First-principles data

Calculations on Al substituting for Sc in ScSi2TaO8 (I-4) (1 in 4) with r²SCAN yield a lattice constant a of 4.634 Å, a lattice constant c of 10.36 Å, a mean distance from the doped site to its 8 nearest neighbours of 2.126 Å and a change in volume per atom of -1.198 %.
Calculations on a substitutional Pt impurity at the Ag site in chalcopyrite AgGaS2 (#122) (12.5% Pt doping) with r²SCAN yield a lattice constant a of 5.751 Å, a lattice constant c of 10.27 Å, a mean distance from the doped site to its 4 nearest neighbours of 2.411 Å and a change in volume per atom of -1.187 %.
Calculations on In substituting for Y (next to 2 B and 4 Se) in Y5BSe4 (I4/m) (1 in 15) with r²SCAN yield a lattice constant a of 9.099 Å, a lattice constant c of 5.653 Å, a mean distance from the doped site to its 6 nearest neighbours of 2.915 Å and a change in volume per atom of 0.614 %.
Calculations on CdGePAs (#24) with GGA-PBEsol yield a lattice constant a of 5.776 Å, a lattice constant b of 5.860 Å, a lattice constant c of 11.11 Å, a density of 5.137 g/cm³, a mean distance to the nearest neighbour of 2.424 Å and a mean distance from Cd to its 4 nearest neighbours of 2.576 Å.
With r2SCAN+D3(BJ), we obtain for alpha-Nb3Br8 a lattice constant a of 7.087 Å, a lattice constant c of 13.04 Å, a density of 5.376 g/cm³, a mean distance to the nearest neighbour of 2.626 Å and a mean spacing of the layers of 6.518 Å. In experiments on it, c = 12.93 Å (α). In experiments on Nb3Br8 (β, R-3m), the density is 5.404 g/cm³ (X-ray density).
Calculations on In5Al2As4Sb3 (#8) with r²SCAN yield a lattice constant a of 7.572 Å, a lattice constant b of 4.372 Å and a lattice constant c of 25.20 Å.
With GGA-PBEsol, we obtain for Ca2MnRh3 (R-3m) a lattice constant a of 5.431 Å and a lattice constant c of 12.09 Å.
Calculations on CsCl-type NpAs with GGA-PBEsol yield a lattice constant a of 3.433 Å, a density of 12.80 g/cm³, a mean distance to the nearest neighbour of 2.973 Å and a shortest distance between two atoms of 2.973 Å.
Calculations on Ir3Cu4Al3 (P2/m) with r²SCAN yield a lattice constant a of 5.833 Å, a lattice constant b of 2.856 Å, a lattice constant c of 8.589 Å, a density of 11.08 g/cm³, a mean distance to the nearest neighbour of 2.517 Å and a β of the conventional cell of 107.2 °.
Calculations on Ga3Al4N7 (gallium aluminum nitride) (#160) with r²SCAN yield a lattice constant a of 3.129 Å and a lattice constant c of 53.66 Å.
With r2SCAN+D3(BJ), we obtain for TaMo3Se8 (tantalum molybdenum selenide) (#187) a lattice constant a of 3.341 Å and a lattice constant c of 25.91 Å.
With r²SCAN, we obtain for a substitutional C impurity at the N site in Zr3GaN2 (zirconium gallium nitride) (#194) (site fraction 1/12) a lattice constant a of 3.253 Å, a lattice constant c of 19.36 Å, a mean distance from the doped site to its 6 nearest neighbours of 2.290 Å and a change in volume per atom of 0.514 %.